Computed values

Crystal; Symmetry; Case; Method; Remark; Result
Ti6ZrHfN8; Amm2; -; DFT (PBE); -; "average DOS within approximately ±0.4 eV of the Fermi level 0.415 states/eV per atom; ΔE_mix vs. Cmmm ZrTi3N4 and Cmmm HfTi3N4 -0.286 meV per atom"
Ga2Au; I4/mcm; -; LAK; -; average DOS within approximately ±0.4 eV of the Fermi level 0.315 states/eV per atom
B20 MnSi; P213; neutral Mn-on-Si antisite, 32-atom cell; DFT (PBEsol); doubtful; "average DOS within approximately ±0.4 eV of the Fermi level 0.783 states/eV per atom; spin polarization near E_F -20.87 %; net magnetic moment of the simulation cell (spin only) 12.21 μ_B; maximum site-projected spin moment 1.138 μ_B"
Ni3PtPd2Ge2Si; Pm; -; DFT (PBEsol); -; "average DOS within approximately ±0.4 eV of the Fermi level 0.273 states/eV per atom; ΔE_mix vs. Pm Pt3Ni3Ge2Si and Pm Pd3Ni3Ge2Si -9.572 meV per atom"
TiNbInC; P-6m2; Pb substituting for In (next to 6 In and 6 Nb), 1 in 8; DFT (PBEsol); -; average DOS within approximately ±0.4 eV of the Fermi level 0.396 states/eV per atom
Ti3NbO8; Cmmm; neutral vacancy on the oxygen sublattice (site 3 of 3), 24-atom cell; optB88-vdW; -; average DOS within approximately ±0.4 eV of the Fermi level 0.454 states/eV per atom
InTiZrN; P-6m2; neutral indium on the titanium site, 32-atom cell; DFT (PBE); -; average DOS within approximately ±0.4 eV of the Fermi level 0.495 states/eV per atom
BaSrPb6; Fm-3m; -; WC; -; average DOS within approximately ±0.4 eV of the Fermi level 0.453 states/eV per atom